{"compound": "W7Mo5", "space_group": "C2/m", "system": "(100) surface, 13.3 Å film", "method": "r2SCAN", "electronic DOS in a window of about ±0.2 eV centered on the Fermi energy [states/eV per atom]": 0.588}
{"compound": "Mg2Cd3STe4", "space_group": "R3m, No. 160", "method": "PET-MAD-S 1.6 (machine-learned potential)", "C44 [GPa]": 10.98, "Poisson's ratio νH in the Hill approximation": 0.351, "polycrystalline longitudinal sound velocity [km s⁻¹]": 3.482, "aggregate shear-wave velocity VS [km s⁻¹]": 1.666, "elastic-constant Debye temperature TD [K]": 175.2}